Formula & Symmetry & System & Functional & Result & experiment \\
\hline
TiVMoN3 & P21/m & - & r²SCAN & mass density 7.08 g/cm³; decomposition energy (negative if stable) 92 meV per atom; cohesive energy Ec 6.09 eV per atom; density of states at the Fermi level 0.29 per eV per atom & - \\
ZrO₂ (zirconium oxide) & Pbcn & - & r²SCAN & mass density 5.48 g/cm³; decomposition energy (negative if stable) 41 meV per atom; cohesive energy Ec 7.49 eV per atom & ZrO2 (monoclinic, P21/c): cohesive energy 7.63 eV per atom (atomization enthalpy at 298 K, thermochemical cycle); ZrO2 (phase not stated): density 5.8 g/cm³ (engineering ceramic) \\
Li₂MgO₄Zr & I4̄m2 & - & r²SCAN & mass density 4.06 g/cm³; decomposition energy (negative if stable) 16 meV per atom; cohesive energy Ec 5.68 eV per atom & - \\
Pd2AlO6 & P2/m & - & r²SCAN & mass density 6.20 g/cm³; decomposition energy (negative if stable) 92 meV per atom; cohesive energy Ec 4.33 eV per atom; density of states at the Fermi level 0.34 per eV per atom & - \\
Ca₁₀CoCr₉O₄₀ & C2 & - & r²SCAN+U & mass density 3.17 g/cm³; decomposition energy (negative if stable) 45 meV per atom & - \\
NaCa3TaO6 & R-3c & - & r²SCAN & mass density 4.89 g/cm³; decomposition energy (negative if stable) 39 meV per atom; cohesive energy Ec 6.01 eV per atom & - \\
Ta4Mo2Ni16Ge7 & I4/mmm & - & r²SCAN & mass density 10.81 g/cm³; decomposition energy (negative if stable) 18 meV per atom; cohesive energy Ec 5.29 eV per atom; density of states at the Fermi level 0.73 per eV per atom & - \\
Sr3GeO & Pnma & - & r²SCAN+rVV10 & mass density 4.59 g/cm³; decomposition energy (negative if stable) -22 meV per atom; cohesive energy Ec 4.18 eV per atom & - \\
BaZr2Si8N14 & P3m1 & - & r²SCAN & mass density 4.21 g/cm³; decomposition energy (negative if stable) 68 meV per atom; cohesive energy Ec 6.07 eV per atom & - \\
BeO₇Si₂Sn₂ & P4̄2₁m & - & r²SCAN & mass density 3.76 g/cm³; cohesive energy Ec 5.67 eV per atom & - \\
Ag₂BaS₂Se₂Si & C2 & - & r²SCAN & mass density 5.03 g/cm³; decomposition energy (negative if stable) 9 meV per atom; cohesive energy Ec 3.92 eV per atom & - \\
Ba₆Cu₄InO₁₀S₄Sc₃ & Amm2 & - & r²SCAN & mass density 5.71 g/cm³; decomposition energy (negative if stable) 26 meV per atom; cohesive energy Ec 5.41 eV per atom & - \\
Al₂Mg₁₀P₄₄Si₂₁Zn₁₁ & C2 & - & LAK & mass density 2.77 g/cm³; decomposition energy (negative if stable) 15 meV per atom & - \\
Ag₃NaO₄ & Pm3̄n & - & r²SCAN & mass density 6.73 g/cm³; decomposition energy (negative if stable) -29 meV per atom; cohesive energy Ec 3.14 eV per atom; density of states at the Fermi level 0.37 per eV per atom & - \\
Ga₂W & P6₂22 & - & r²SCAN & mass density 11.81 g/cm³; cohesive energy Ec 4.42 eV per atom; density of states at the Fermi level 0.742 per eV per atom & - \\
BFe₃Ga & R3̄m & - & r²SCAN & mass density 6.92 g/cm³; decomposition energy (negative if stable) 234 meV per atom; cohesive energy Ec 4.56 eV per atom; density of states at the Fermi level 0.30 per eV per atom & - \\
WO₂ (tungsten(IV) oxide) & Pbcn & - & r²SCAN+U & mass density 10.26 g/cm³ & WO2 (P21/c): density 11.05 g/cm³ \\
Cu₅Pd₄ & I4/mmm & - & r²SCAN & mass density 10.44 g/cm³; cohesive energy Ec 4.07 eV per atom; density of states at the Fermi level 0.477 per eV per atom & - \\
Zr3Ti3Mo4Te3Se7S10 & P1 & - & r²SCAN+rVV10 & mass density 5.02 g/cm³; decomposition energy (negative if stable) 24 meV per atom; cohesive energy Ec 5.00 eV per atom; density of states at the Fermi level 0.13 per eV per atom & - \\
Ni₂Sn₂Zn & P3̄m1 & - & r²SCAN & mass density 8.55 g/cm³; decomposition energy (negative if stable) 39 meV per atom; cohesive energy Ec 3.62 eV per atom; density of states at the Fermi level 0.24 per eV per atom & - \\
Mo2Pt & P21/m & no spin & r²SCAN & mass density 13.92 g/cm³; cohesive energy Ec 5.82 eV per atom; density of states at the Fermi level 0.595 per eV per atom & - \\
B₁₂FHfN₂Sc₈ & P3̄m1 & - & GGA-PBEsol & mass density 4.82 g/cm³; decomposition energy (negative if stable) 25 meV per atom; density of states at the Fermi level 0.29 per eV per atom & - \\
CuBeGaSe3 & P21 & - & r²SCAN+rVV10 & mass density 5.26 g/cm³; decomposition energy (negative if stable) 28 meV per atom; cohesive energy Ec 3.84 eV per atom & - \\
Ir₂Rh & Immm & without spin polarization & r²SCAN & mass density 19.24 g/cm³; cohesive energy Ec 6.59 eV per atom; density of states at the Fermi level 0.917 per eV per atom & - \\
CdZn2O3 & Cc & - & r²SCAN & mass density 6.15 g/cm³; decomposition energy (negative if stable) 47 meV per atom; cohesive energy Ec 3.55 eV per atom & - \\
C₄₁Si₃₉ & C2 & - & r²SCAN & mass density 3.23 g/cm³; decomposition energy (negative if stable) 39 meV per atom; cohesive energy Ec 6.43 eV per atom & - \\
Co₂Ga₃ & P3̄m1 & - & r²SCAN & mass density 8.06 g/cm³; decomposition energy (negative if stable) 33 meV per atom; cohesive energy Ec 3.76 eV per atom; density of states at the Fermi level 0.62 per eV per atom & - \\
Hf₈Pd₉Sn₇ & F4̄3m & - & r²SCAN & mass density 10.62 g/cm³; cohesive energy Ec 5.29 eV per atom; density of states at the Fermi level 0.231 per eV per atom & - \\
MgBeSiC2 & P3m1 & - & r²SCAN & mass density 2.99 g/cm³; decomposition energy (negative if stable) 59 meV per atom; cohesive energy Ec 5.23 eV per atom & - \\
F₃GaNa₂O₄S & Pbcn & - & r²SCAN & mass density 3.25 g/cm³; decomposition energy (negative if stable) -3 meV per atom; cohesive energy Ec 4.32 eV per atom & - \\
As₁₂CuMg₈NiRh₁₂ & Pm3̄m & - & r²SCAN & mass density 7.64 g/cm³; decomposition energy (negative if stable) 37 meV per atom; cohesive energy Ec 4.21 eV per atom; density of states at the Fermi level 0.29 per eV per atom & - \\
B₁₅Co₁₆ & Cm & - & r²SCAN & mass density 7.64 g/cm³; decomposition energy (negative if stable) 35 meV per atom; cohesive energy Ec 5.68 eV per atom; density of states at the Fermi level 0.36 per eV per atom & - \\